Relaxed structures from a DFT study of these cases:
- tricarbonyl(trimethylenemethane)ruthenium adsorbed on a full inhibitor layer of (3-aminopropyl)triethoxysilane (bound by APTES + H* → SiC7H18NO2* + C2H6O; 0.7 per nm²) on methylated amorphous SiO2 (a model of SiOCH), with 2.8 Si-CH3 and 1.4 OH per nm²
- the reaction O-H* + Ru(tmm)(CO)3 → O-Ru(CO)3(tmm·H)* (Ru(tmm)(CO)3 = tricarbonyl(trimethylenemethane)ruthenium) at a full inhibitor layer of (3-aminopropyl)triethoxysilane (bound by APTES + H* → SiC7H18NO2* + C2H6O; 0.7 per nm²) on methylated amorphous SiO2 (a model of SiOCH), with 2.8 Si-CH3 and 1.4 OH per nm²
- the reaction [C7H18NO2Si]* + Ru(tmm)(CO)3 → [C7H18NO2Si]Ru(tmm)(CO)2* + CO (Ru(tmm)(CO)3 = tricarbonyl(trimethylenemethane)ruthenium) at a full inhibitor layer of (3-aminopropyl)triethoxysilane (bound by APTES + H* → SiC7H18NO2* + C2H6O; 0.7 per nm²) on methylated amorphous SiO2 (a model of SiOCH), with 2.8 Si-CH3 and 1.4 OH per nm²
- the reaction Ru(tmm)(CO)3 → Ru(tmm)(CO)2* + CO (Ru(tmm)(CO)3 = tricarbonyl(trimethylenemethane)ruthenium) at a full inhibitor layer of (3-aminopropyl)triethoxysilane (bound by APTES + H* → SiC7H18NO2* + C2H6O; 0.7 per nm²) on methylated amorphous SiO2 (a model of SiOCH), with 2.8 Si-CH3 and 1.4 OH per nm²

They can include metastable forms and reference structures, such as a clean host or a free molecule. Learned potentials proposed many of the starting structures, and made any amorphous part.

A slab (C18H43NO61RuSi30), relaxed in r2SCAN+rVV10 with the first 34 atoms held:
154
Lattice="12.0481 0 0 -0.1842 12.0409 0 0 0 30" pbc="T T F"
H 6.495 8.504 6
H 1.397 2.37 6.221
H 5.891 4.253 6.189
H 11.44 11.547 6.236
O 0.269 11.591 6.618
O 0.771 2.226 6.933
O 8.161 3.645 7.092
H 10.633 4.226 7.212
Si 6.606 3.958 7.436
Si 6.571 8.685 7.449
Si 0.771 0.764 7.654
O 7.192 10.182 7.744
H 2.94 4.14 7.884
Si 9.444 3.98 8.027
O 5.941 2.668 8.148
O 7.549 7.546 8.092
O 5.076 8.57 8.086
O 2.237 0.405 8.21
O 6.488 5.182 8.481
O 9.145 0.083 8.704
O 11.695 0.874 8.784
O 9.067 5.368 8.81
O 3.884 10.753 8.875
O 9.703 2.679 8.951
Si 7.654 6.183 8.968
Si 7.948 10.878 9.001
Si 3.326 0.06 9.346
Si 10.2 1.178 9.301
Si 4.285 9.267 9.312
O 8.806 9.659 9.647
O 2.968 8.441 9.835
O 6.863 11.426 10.101
O 5.329 9.28 10.562
O 2.308 11.819 10.685
Si 3.02 4.298 9.331
O 3.031 5.894 9.459
O 4.474 1.162 9.662
Si 5.369 2.512 9.67
O 4.385 3.741 9.992
O 1.803 3.61 10.157
O 7.305 6.466 10.516
Si 2.858 7.02 10.573
O 6.539 2.623 10.809
O 10.324 1.086 10.904
Si 9.203 9.478 11.212
O 1.414 6.783 11.272
O 11.731 3.253 11.55
O 10.681 10.032 11.47
O 4.138 7.031 11.582
Si 1.302 3.32 11.672
O 9.018 7.965 11.724
Si 7.092 11.463 11.715
Si 10.467 2.329 11.933
O 9.041 3.153 11.871
Si 4.969 8.402 11.917
Si 7.579 2.41 12.039
Si 7.67 7.091 11.954
Si 2.008 0.301 12.13
O 7.93 0.843 12.069
O 8.177 10.348 12.095
O 1.98 1.936 12.218
O 0.314 11.852 12.335
O 6.408 7.971 12.519
O 1.685 4.578 12.653
Si 1.157 6.128 12.739
O 5.863 11.253 12.744
Si 11.43 10.62 12.774
O 3.971 9.245 12.867
O 7.974 5.956 13.038
O 11.689 6.146 13.317
O 0.289 9.378 13.266
O 2.746 11.623 13.255
O 10.752 1.816 13.424
O 7.071 2.758 13.539
O 1.925 7.183 13.726
H 9.219 3.89 13.765
O 10.388 11.241 13.867
Si 3.356 10.284 13.951
Si 1.131 8.491 14.329
Si 5.969 11.238 14.411
Si 10.313 0.695 14.507
O 9.16 4.288 14.643
Si 8.489 5.779 14.576
H 8.279 10.374 14.683
H 7.059 9.109 14.75
O 6.215 0.724 14.917
O 8.769 1.014 14.851
Si 7.368 1.865 14.913
Si 11.29 6.495 14.896
O 9.7 6.834 14.904
O 2.26 9.51 14.877
O 4.532 10.702 14.952
C 7.286 10.133 15.053
H 3.806 2.254 15.155
H 1.779 0.82 15.329
O 0.037 7.875 15.347
H 2.35 3.228 15.439
H 6.252 5.475 15.545
H 11.463 4.179 15.703
H 6.837 7.128 15.739
O 11.225 0.844 15.802
C 7.132 6.077 15.775
C 3.019 2.485 15.877
C 11.828 5.154 16.021
H 3.917 7.405 15.978
H 0.871 5.13 16.06
H 7.292 10.176 16.144
C 2.258 1.227 16.229
H 3.591 5.626 16.311
C 7.17 2.778 16.486
H 6.219 3.312 16.503
H 10.374 10.021 16.526
H 2.943 0.463 16.615
H 7.972 3.477 16.702
C 3.535 6.652 16.658
H 3.48 2.907 16.773
H 7.447 5.86 16.798
H 11.468 5.355 17.033
H 9.424 7.796 16.973
O 1.271 1.513 17.221
H 0.655 10.517 17.158
Si 11.9 0.704 17.288
H 7.132 2.035 17.286
H 10.177 3.031 17.36
H 2.946 9.13 17.45
C 2.496 7.012 17.574
C 10.617 10.127 17.591
C -0.156 10.965 17.747
H 11.656 8.259 17.782
N 9.628 7.831 17.968
C 2.582 8.34 18.096
H 9.764 10.635 18.059
H 2.187 4.963 18.23
C 10.759 8.729 18.194
C 10.6 2.801 18.346
O 6.483 8.864 18.257
O 10.956 1.417 18.398
H 8.797 8.214 18.406
H 11.505 3.406 18.466
C 2.157 6.004 18.531
C 5.639 8.117 18.471
Ru 4.181 6.935 18.792
H 0.184 10.94 18.791
H 1.897 8.638 18.88
C 5.194 5.322 18.981
O 5.787 4.348 19.078
H 8.698 2.511 19.312
H 1.456 6.251 19.319
H 10.917 8.815 19.275
C 9.601 3.109 19.434
H 9.324 4.165 19.397
H 10.027 2.896 20.415
C 4.01 7.304 20.662
O 3.865 7.53 21.773

A slab (C18H43NO61RuSi30), relaxed in r2SCAN+rVV10 with the first 34 atoms held:
154
Lattice="12.0481 0 0 -0.1842 12.0409 0 0 0 30" pbc="T T F"
H 6.495 8.504 6
H 1.397 2.37 6.221
H 5.891 4.253 6.189
H 11.44 11.547 6.236
O 0.269 11.591 6.618
O 0.771 2.226 6.933
O 8.161 3.645 7.092
H 10.633 4.226 7.212
Si 6.606 3.958 7.436
Si 6.571 8.685 7.449
Si 0.771 0.764 7.654
O 7.192 10.182 7.744
H 2.94 4.14 7.884
Si 9.444 3.98 8.027
O 5.941 2.668 8.148
O 7.549 7.546 8.092
O 5.076 8.57 8.086
O 2.237 0.405 8.21
O 6.488 5.182 8.481
O 9.145 0.083 8.704
O 11.695 0.874 8.784
O 9.067 5.368 8.81
O 3.884 10.753 8.875
O 9.703 2.679 8.951
Si 7.654 6.183 8.968
Si 7.948 10.878 9.001
Si 3.326 0.06 9.346
Si 10.2 1.178 9.301
Si 4.285 9.267 9.312
O 8.806 9.659 9.647
O 2.968 8.441 9.835
O 6.863 11.426 10.101
O 5.329 9.28 10.562
O 2.308 11.819 10.685
Si 3.018 4.3 9.33
O 3.022 5.895 9.465
O 4.473 1.163 9.662
Si 5.368 2.513 9.67
O 4.384 3.744 9.991
O 1.802 3.605 10.151
O 7.31 6.462 10.52
Si 2.853 7.023 10.578
O 6.534 2.625 10.813
O 10.327 1.089 10.902
Si 9.206 9.48 11.21
O 1.411 6.786 11.285
O 11.727 3.267 11.542
O 10.686 10.029 11.465
O 4.136 7.034 11.585
Si 1.299 3.321 11.666
O 9.022 7.967 11.722
Si 7.095 11.464 11.716
Si 10.466 2.338 11.923
O 9.038 3.158 11.865
Si 4.97 8.403 11.918
Si 7.578 2.41 12.04
Si 7.675 7.093 11.957
Si 2.009 0.3 12.131
O 7.934 0.845 12.06
O 8.181 10.35 12.094
O 1.968 1.934 12.212
O 0.323 11.832 12.341
O 6.409 7.97 12.518
O 1.695 4.575 12.648
O 5.869 11.258 12.749
Si 1.165 6.123 12.752
Si 11.433 10.604 12.776
O 3.975 9.252 12.867
O 7.993 5.973 13.052
O 0.269 9.351 13.279
O 2.755 11.637 13.258
O 10.757 1.817 13.408
O 11.707 6.126 13.354
O 7.077 2.753 13.543
H 9.22 3.895 13.734
O 1.939 7.181 13.734
Si 3.357 10.291 13.949
O 10.389 11.234 13.861
Si 1.136 8.484 14.34
Si 5.972 11.242 14.416
Si 10.319 0.692 14.487
O 9.184 4.282 14.619
Si 8.515 5.773 14.586
H 8.274 10.354 14.685
O 8.774 0.992 14.83
H 7.04 9.102 14.765
O 6.222 0.725 14.929
Si 7.385 1.857 14.916
Si 11.318 6.472 14.937
O 9.728 6.814 14.948
O 2.253 9.524 14.869
O 4.532 10.707 14.954
H 1.661 1.851 15.078
C 7.279 10.126 15.06
H 4.047 2.429 15.38
O 0.067 7.856 15.377
H 6.268 5.47 15.528
O 11.246 0.844 15.769
C 7.154 6.052 15.784
H 6.876 7.108 15.779
H 11.357 4.19 15.876
C 2.156 1.671 16.041
H 0.892 4.982 15.968
H 4.202 7.722 15.989
H 2.486 0.624 16.055
C 11.862 5.135 16.07
C 3.343 2.59 16.199
H 3.018 3.633 16.181
H 7.292 10.176 16.151
H 3.711 5.971 16.254
C 7.252 2.764 16.498
H 6.346 3.367 16.545
C 3.733 6.986 16.632
H 10.614 10.305 16.644
H 8.115 3.39 16.702
H 7.457 5.798 16.802
H 9.852 8.003 17.017
O 1.223 1.904 17.098
H 3.857 2.402 17.143
H 11.667 5.442 17.101
Si 11.899 1.028 17.248
H 7.183 2.012 17.289
H 0.855 10.953 17.405
C 2.699 7.414 17.523
H 3.348 9.483 17.468
C 10.838 10.399 17.714
H 0.005 8.638 17.816
C -0.031 11.364 17.908
N 10.085 8.003 18.006
H 9.779 4.335 18.088
H 2.187 5.387 18.111
C 2.894 8.716 18.085
O 10.858 1.882 18.154
H 9.933 10.799 18.187
C 11.122 9 18.26
C 2.237 6.418 18.439
O 6.855 8.808 18.38
C 5.919 8.165 18.544
H 9.231 8.267 18.487
H -0.001 3.489 18.69
Ru 4.33 7.142 18.787
C 5.155 5.424 18.937
H 2.216 9.057 18.857
C 11.147 2.969 19.034
O 5.628 4.383 18.999
H 0.232 11.433 18.971
C 9.966 3.91 19.076
H 1.533 6.707 19.21
H 11.287 9.054 19.342
H 9.067 3.386 19.404
H 10.163 4.736 19.762
H 11.352 2.567 20.032
C 4.14 7.472 20.662
O 3.986 7.677 21.777

A slab (C18H43NO61RuSi30), relaxed in r2SCAN+rVV10 with the first 34 atoms held:
154
Lattice="12.0481 0 0 -0.1842 12.0409 0 0 0 30" pbc="T T F"
H 6.495 8.504 6
H 1.397 2.37 6.221
H 5.891 4.253 6.189
H 11.44 11.547 6.236
O 0.269 11.591 6.618
O 0.771 2.226 6.933
O 8.161 3.645 7.092
H 10.633 4.226 7.212
Si 6.606 3.958 7.436
Si 6.571 8.685 7.449
Si 0.771 0.764 7.654
O 7.192 10.182 7.744
H 2.94 4.14 7.884
Si 9.444 3.98 8.027
O 5.941 2.668 8.148
O 7.549 7.546 8.092
O 5.076 8.57 8.086
O 2.237 0.405 8.21
O 6.488 5.182 8.481
O 9.145 0.083 8.704
O 11.695 0.874 8.784
O 9.067 5.368 8.81
O 3.884 10.753 8.875
O 9.703 2.679 8.951
Si 7.654 6.183 8.968
Si 7.948 10.878 9.001
Si 3.326 0.06 9.346
Si 10.2 1.178 9.301
Si 4.285 9.267 9.312
O 8.806 9.659 9.647
O 2.968 8.441 9.835
O 6.863 11.426 10.101
O 5.329 9.28 10.562
O 2.308 11.819 10.685
Si 3.018 4.298 9.33
O 3.031 5.894 9.459
O 4.474 1.162 9.662
Si 5.368 2.512 9.67
O 4.383 3.74 9.992
O 1.801 3.611 10.155
O 7.305 6.466 10.517
Si 2.858 7.02 10.573
O 6.538 2.625 10.808
O 10.324 1.087 10.904
Si 9.202 9.479 11.212
O 1.414 6.782 11.271
O 10.68 10.031 11.471
O 11.73 3.254 11.551
O 4.139 7.031 11.582
Si 1.3 3.32 11.67
O 9.017 7.966 11.724
Si 7.091 11.463 11.716
Si 10.466 2.328 11.933
O 9.04 3.153 11.873
Si 4.968 8.403 11.917
Si 7.577 2.41 12.038
Si 7.669 7.091 11.955
Si 2.006 0.3 12.13
O 7.928 0.844 12.065
O 8.177 10.349 12.095
O 1.977 1.935 12.214
O 0.313 11.848 12.334
O 6.407 7.971 12.519
O 1.686 4.577 12.65
Si 1.159 6.126 12.738
O 5.863 11.253 12.745
Si 11.431 10.616 12.775
O 3.969 9.248 12.864
O 7.975 5.959 13.041
O 11.691 6.145 13.316
O 0.287 9.373 13.267
O 2.743 11.626 13.258
O 10.753 1.812 13.423
O 7.067 2.759 13.537
O 1.929 7.18 13.725
H 9.213 3.889 13.753
Si 3.354 10.285 13.949
O 10.391 11.238 13.87
Si 1.133 8.487 14.329
Si 5.966 11.241 14.412
Si 10.307 0.692 14.505
O 9.166 4.286 14.634
Si 8.494 5.776 14.577
H 8.274 10.363 14.685
O 8.76 1.006 14.836
H 7.043 9.109 14.765
O 6.208 0.727 14.918
Si 7.364 1.863 14.91
Si 11.296 6.488 14.896
O 9.707 6.827 14.909
O 2.258 9.51 14.875
O 4.53 10.701 14.951
H 1.619 1.538 15.145
C 7.279 10.134 15.059
O 0.043 7.868 15.349
H 3.933 2.411 15.356
H 6.26 5.471 15.548
H 11.467 4.17 15.699
H 6.844 7.124 15.741
O 11.205 0.85 15.808
C 7.139 6.073 15.778
H 0.887 5.111 16.034
C 11.843 5.142 16.012
H 3.998 7.54 16.004
H 2.63 0.453 16.119
C 2.165 1.447 16.093
H 2.768 3.508 16.125
H 7.288 10.185 16.15
C 3.227 2.518 16.182
H 3.669 5.754 16.288
C 7.187 2.778 16.484
H 6.247 3.33 16.509
H 10.429 10.043 16.527
H 8.003 3.462 16.694
C 3.604 6.771 16.657
H 7.455 5.856 16.8
H 11.501 5.344 17.03
H 9.488 7.817 16.975
H 3.775 2.439 17.123
O 1.254 1.581 17.184
H 0.703 10.563 17.169
Si 11.907 0.737 17.282
H 7.142 2.035 17.284
H 10.173 3.042 17.373
H 3.003 9.231 17.488
C 2.545 7.111 17.559
C 10.666 10.153 17.592
H 11.716 8.293 17.789
C -0.114 11.005 17.752
N 9.69 7.852 17.97
C 2.627 8.429 18.111
H 9.807 10.654 18.054
H 2.222 5.05 18.173
C 10.816 8.758 18.198
O 6.542 8.912 18.33
O 10.968 1.435 18.407
C 10.596 2.815 18.359
H 8.857 8.23 18.408
H 11.495 3.429 18.481
C 2.187 6.085 18.49
C 5.686 8.173 18.524
Ru 4.21 7.001 18.804
H 0.219 10.987 18.797
H 1.928 8.712 18.888
O 5.772 4.383 19.045
C 5.203 5.374 18.969
H 8.701 2.494 19.328
H 1.471 6.319 19.27
H 10.97 8.846 19.279
C 9.594 3.11 19.446
H 9.299 4.161 19.404
H 10.024 2.911 20.428
C 4.017 7.335 20.68
O 3.854 7.542 21.792

A slab (C11H37NO58Si30), relaxed in r2SCAN+rVV10 with the first 34 atoms held:
137
Lattice="12.0481 0 0 -0.1842 12.0409 0 0 0 27.5" pbc="T T F"
H 6.495 8.504 6
H 1.397 2.37 6.221
H 5.891 4.253 6.189
H 11.44 11.547 6.235
O 0.269 11.591 6.618
O 0.771 2.226 6.933
O 8.161 3.645 7.092
H 10.633 4.226 7.212
Si 6.606 3.958 7.436
Si 6.571 8.685 7.449
Si 0.771 0.764 7.654
O 7.192 10.182 7.743
H 2.94 4.14 7.884
Si 9.444 3.98 8.027
O 5.941 2.668 8.148
O 7.549 7.546 8.092
O 5.076 8.57 8.086
O 2.237 0.405 8.21
O 6.488 5.182 8.481
O 9.145 0.083 8.704
O 11.695 0.874 8.784
O 9.067 5.368 8.81
O 3.884 10.753 8.875
O 9.703 2.679 8.951
Si 7.654 6.183 8.968
Si 7.948 10.878 9
Si 3.326 0.06 9.347
Si 10.2 1.178 9.301
Si 4.285 9.267 9.312
O 8.806 9.659 9.647
O 2.968 8.441 9.835
O 6.863 11.426 10.101
O 5.329 9.28 10.562
O 2.308 11.819 10.685
Si 3.017 4.298 9.332
O 3.017 5.893 9.469
O 4.474 1.163 9.663
Si 5.369 2.513 9.671
O 4.385 3.743 9.991
O 1.803 3.603 10.155
O 7.303 6.467 10.515
Si 2.853 7.024 10.58
O 6.538 2.625 10.813
O 10.325 1.085 10.904
Si 9.203 9.479 11.211
O 1.412 6.792 11.291
O 10.683 10.029 11.464
O 11.731 3.254 11.551
O 4.137 7.034 11.584
Si 1.302 3.318 11.671
O 9.019 7.966 11.723
Si 7.094 11.466 11.715
Si 10.469 2.326 11.933
O 9.045 3.153 11.871
Si 4.97 8.402 11.919
Si 7.583 2.412 12.04
Si 7.673 7.09 11.952
Si 2.006 0.301 12.129
O 7.933 0.845 12.068
O 8.179 10.35 12.095
O 1.978 1.934 12.219
O 0.312 11.851 12.331
O 6.41 7.968 12.519
O 1.687 4.578 12.65
O 5.865 11.26 12.743
Si 1.159 6.126 12.754
Si 11.434 10.615 12.767
O 3.977 9.247 12.871
O 7.988 5.951 13.028
O 11.695 6.135 13.347
O 0.296 9.373 13.254
O 2.741 11.62 13.253
O 10.756 1.811 13.423
O 7.084 2.76 13.545
O 1.926 7.178 13.745
H 9.246 3.889 13.766
O 10.39 11.231 13.862
Si 3.355 10.284 13.954
Si 1.132 8.495 14.33
Si 5.965 11.246 14.409
Si 10.323 0.684 14.504
O 9.186 4.294 14.642
Si 8.495 5.775 14.568
H 7.038 9.107 14.746
H 8.269 10.362 14.695
O 6.226 0.728 14.924
O 8.78 1.007 14.854
Si 7.382 1.863 14.915
Si 11.287 6.508 14.918
O 9.694 6.84 14.912
O 2.258 9.513 14.88
H 3.598 2.057 14.992
O 4.527 10.722 14.95
C 7.271 10.128 15.054
H 2 2.805 15.154
O 0.033 7.895 15.352
H 6.257 5.417 15.492
H 1.886 0.354 15.574
C 2.797 2.294 15.696
C 7.109 6.051 15.739
H 6.779 7.091 15.67
O 11.243 0.826 15.795
H 11.51 4.204 15.753
C 11.813 5.195 16.086
H 7.27 10.168 16.146
H 0.851 5.212 16.205
C 2.285 1.028 16.342
C 7.204 2.768 16.499
H 3.19 2.974 16.455
H 10.217 9.989 16.456
H 6.238 3.272 16.552
H 7.994 3.488 16.689
H 7.405 5.866 16.773
H 3.096 0.498 16.851
H 9.112 7.819 16.905
H 11.37 5.38 17.068
H 0.491 10.364 17.162
Si 11.863 0.608 17.298
O 1.274 1.334 17.307
H 7.223 2.015 17.291
H 10.188 2.983 17.358
C 10.42 10.096 17.528
C 11.738 10.854 17.729
H 11.327 8.171 17.788
N 9.271 7.873 17.906
H 9.584 10.665 17.952
C 10.447 8.704 18.158
C 10.624 2.744 18.336
H 8.447 8.311 18.305
O 10.916 1.346 18.392
H 11.557 3.309 18.428
H -0.005 10.798 18.782
H 10.574 8.799 19.241
H 8.741 2.538 19.354
C 9.668 3.106 19.445
H 9.429 4.17 19.401
H 10.11 2.888 20.418

A slab (C18H43NO61RuSi30), relaxed in r2SCAN+rVV10 with the first 34 atoms held:
154
Lattice="12.0481 0 0 -0.1842 12.0409 0 0 0 30" pbc="T T F"
H 6.495 8.504 6
H 1.397 2.37 6.221
H 5.891 4.253 6.189
H 11.44 11.547 6.235
O 0.269 11.591 6.618
O 0.771 2.226 6.933
O 8.161 3.645 7.092
H 10.633 4.226 7.212
Si 6.606 3.958 7.436
Si 6.571 8.685 7.449
Si 0.771 0.764 7.654
O 7.192 10.182 7.744
H 2.94 4.14 7.884
Si 9.444 3.98 8.027
O 5.941 2.668 8.148
O 7.549 7.546 8.092
O 5.076 8.57 8.086
O 2.237 0.405 8.21
O 6.488 5.182 8.481
O 9.145 0.083 8.704
O 11.695 0.874 8.784
O 9.067 5.368 8.81
O 3.884 10.753 8.875
O 9.703 2.679 8.951
Si 7.654 6.183 8.968
Si 7.948 10.878 9.001
Si 3.326 0.06 9.346
Si 10.2 1.178 9.301
Si 4.285 9.267 9.312
O 8.806 9.659 9.647
O 2.968 8.441 9.835
O 6.863 11.426 10.101
O 5.329 9.28 10.562
O 2.308 11.819 10.685
Si 3.029 4.29 9.322
O 3.054 5.886 9.458
O 4.475 1.158 9.662
Si 5.367 2.509 9.661
O 4.387 3.736 9.997
O 1.809 3.57 10.11
O 7.332 6.36 10.556
Si 2.855 7.017 10.56
O 6.552 2.626 10.766
O 10.36 1.101 10.903
O 1.386 6.766 11.21
Si 9.181 9.469 11.207
O 11.757 3.281 11.539
O 10.662 9.992 11.51
Si 1.325 3.294 11.633
O 4.112 7.048 11.599
O 9.014 7.936 11.618
O 9.069 3.198 11.727
Si 7.101 11.501 11.725
Si 10.472 2.379 11.902
Si 4.993 8.392 11.92
O 7.969 0.879 12.025
Si 7.635 2.457 11.955
Si 7.713 7.035 11.979
Si 1.963 0.273 12.119
O 8.146 10.339 12.096
O 1.962 1.903 12.191
O 0.271 11.819 12.311
O 6.43 7.931 12.49
O 1.777 4.561 12.574
Si 1.168 6.076 12.664
Si 11.39 10.611 12.806
O 5.894 11.369 12.808
O 4.072 9.259 12.931
O 8.129 6.104 13.229
O 2.653 11.545 13.24
O 11.727 5.984 13.298
O 10.719 1.878 13.412
O 7.138 2.856 13.44
O 0.21 9.379 13.401
O 1.907 7.163 13.638
H 10.125 8.329 13.87
O 10.346 11.282 13.861
H 8.549 9.081 13.997
Si 3.324 10.261 13.963
H 3.683 2.178 14.146
Si 1.095 8.403 14.345
Si 10.273 0.738 14.466
C 9.234 8.406 14.491
Si 5.862 11.456 14.471
H 5.164 7.183 14.627
H 2.991 3.7 14.715
Si 8.588 6.691 14.724
O 8.717 1.025 14.79
Si 7.397 2 14.82
O 6.144 0.966 14.937
H 5.229 5.443 14.919
Si 11.522 6.106 14.946
H 3.673 6.292 14.931
O 2.277 9.39 14.873
C 3.547 2.815 15.019
O 4.414 10.891 14.96
O 9.949 5.892 15.244
C 4.731 6.367 15.2
O 0.062 7.631 15.344
H 6.881 9.378 15.283
H 8.097 10.67 15.25
H 4.536 3.119 15.364
H 9.538 8.855 15.438
C 7.051 10.446 15.422
H 0.285 3.86 15.563
O 1.509 1.724 15.676
O 7.384 6.507 15.738
O 11.118 0.859 15.823
H 1.53 5.086 15.795
C 0.46 4.885 15.892
C 2.826 2.076 16.119
H 6.853 4.012 16.107
C 7.533 3.169 16.218
H 8.542 3.59 16.222
H 3.378 1.166 16.385
H 4.885 8.766 16.394
H 6.82 10.686 16.465
H 1.652 11.007 16.516
Si 0.452 0.979 16.679
C 4.793 6.637 16.665
H 11.404 10.049 16.694
H 2.746 2.703 17.017
H 0.212 4.961 16.954
C 4.883 7.967 17.125
H 7.363 2.679 17.178
H 5.049 4.571 17.185
C 0.952 11.401 17.257
H 10.608 3.061 17.363
H 1.332 8.716 17.523
C 4.977 5.577 17.578
H 11.21 7.727 17.589
C -0.088 10.33 17.598
Ru 6.847 6.912 17.696
C 7.982 8.446 17.818
O 0.126 1.859 18.011
O 8.63 9.362 18.027
H 4.478 8.237 18.094
H 1.553 11.624 18.149
H 9.621 0.919 18.159
C 0.547 9.074 18.196
C 10.98 2.589 18.279
C 8.176 5.659 18.276
H 11.215 10.724 18.3
N 11.683 7.962 18.456
H 4.574 5.647 18.581
O 8.975 4.96 18.689
C 9.921 1.686 18.877
H 11.246 3.387 18.975
H 10.962 8.261 19.104
H 1.044 9.335 19.137
H 9.038 2.266 19.153
C 6.318 7.21 19.461
H 10.304 1.194 19.772
O 6.008 7.39 20.549

A slab (C11H37NO58Si30), relaxed in r2SCAN+rVV10 with the first 34 atoms held:
137
Lattice="12.0481 0 0 -0.1842 12.0409 0 0 0 27.5" pbc="T T F"
H 6.495 8.504 6
H 1.397 2.37 6.221
H 5.891 4.253 6.189
H 11.44 11.547 6.235
O 0.269 11.591 6.618
O 0.771 2.226 6.933
O 8.161 3.645 7.092
H 10.633 4.226 7.212
Si 6.606 3.958 7.436
Si 6.571 8.685 7.449
Si 0.771 0.764 7.654
O 7.192 10.182 7.743
H 2.94 4.14 7.884
Si 9.444 3.98 8.027
O 5.941 2.668 8.148
O 7.549 7.546 8.092
O 5.076 8.57 8.086
O 2.237 0.405 8.21
O 6.488 5.182 8.481
O 9.145 0.083 8.704
O 11.695 0.874 8.784
O 9.067 5.368 8.81
O 3.884 10.753 8.875
O 9.703 2.679 8.951
Si 7.654 6.183 8.968
Si 7.948 10.878 9
Si 3.326 0.06 9.347
Si 10.2 1.178 9.301
Si 4.285 9.267 9.312
O 8.806 9.659 9.647
O 2.968 8.441 9.835
O 6.863 11.426 10.101
O 5.329 9.28 10.562
O 2.308 11.819 10.685
Si 3.016 4.297 9.33
O 3.018 5.893 9.46
O 4.473 1.163 9.663
Si 5.367 2.514 9.668
O 4.383 3.743 9.991
O 1.803 3.603 10.155
O 7.311 6.464 10.517
Si 2.854 7.02 10.574
O 6.542 2.625 10.798
O 10.324 1.089 10.906
Si 9.2 9.487 11.215
O 1.411 6.787 11.279
O 10.669 10.057 11.49
O 11.735 3.251 11.555
O 4.14 7.026 11.575
Si 1.306 3.316 11.673
O 9.023 7.972 11.724
Si 7.088 11.467 11.714
Si 10.466 2.331 11.937
O 9.041 3.155 11.871
Si 4.972 8.395 11.915
Si 7.577 2.415 12.031
Si 7.679 7.09 11.954
Si 2.011 0.298 12.132
O 7.925 0.847 12.071
O 8.169 10.35 12.099
O 1.986 1.933 12.219
O 0.316 11.857 12.352
O 6.411 7.963 12.517
O 1.692 4.577 12.649
Si 1.158 6.124 12.744
O 5.855 11.253 12.735
Si 11.418 10.638 12.798
O 3.972 9.234 12.864
O 8 5.959 13.037
O 2.753 11.611 13.247
O 11.695 6.128 13.338
O 0.259 9.384 13.292
O 10.746 1.831 13.434
O 7.048 2.774 13.52
O 1.921 7.187 13.727
H 9.233 3.881 13.79
Si 3.357 10.272 13.949
O 10.388 11.272 13.9
Si 1.124 8.493 14.334
Si 5.961 11.242 14.4
Si 10.29 0.728 14.531
Si 8.493 5.778 14.581
O 9.15 4.281 14.665
H 7.084 9.127 14.71
H 8.283 10.412 14.722
O 8.741 1.053 14.85
O 6.195 0.728 14.899
Si 7.329 1.886 14.899
H 3.781 2.247 14.88
Si 11.302 6.482 14.918
O 9.712 6.818 14.93
O 2.257 9.507 14.875
O 4.534 10.694 14.946
H 1.559 1.12 15.015
C 7.283 10.145 15.049
O 0.049 7.865 15.363
H 6.242 5.49 15.511
H 2.549 3.325 15.562
C 3.119 2.41 15.733
H 6.822 7.147 15.681
H 11.513 4.169 15.751
C 7.116 6.097 15.75
O 11.152 0.907 15.857
C 2.194 1.229 15.903
H 2.774 0.307 16.02
H 0.899 5.154 16.111
C 11.856 5.156 16.059
H 7.252 10.158 16.142
H 6.066 3.267 16.434
H 10.303 10.022 16.441
C 7.057 2.811 16.454
H 3.729 2.538 16.628
H 7.797 3.573 16.666
H 7.409 5.904 16.784
H 9.262 7.849 16.942
H 0.602 10.42 16.952
O 1.377 1.415 17.057
H 11.478 5.358 17.064
Si 11.989 0.663 17.248
H 7.064 2.083 17.269
H 9.836 3.329 17.356
C 10.569 10.146 17.497
C -0.141 10.893 17.604
H 11.497 8.232 17.773
N 9.447 7.919 17.937
H 9.762 10.729 17.959
C 10.621 8.765 18.152
H 0.06 3.235 18.391
C 9.951 3.382 18.439
H 8.629 8.35 18.353
O 11.253 1.35 18.516
H 0.256 10.801 18.622
H 9.922 4.434 18.736
C 11.252 2.737 18.858
H 9.108 2.868 18.902
H 10.767 8.88 19.23
H 11.382 2.796 19.941
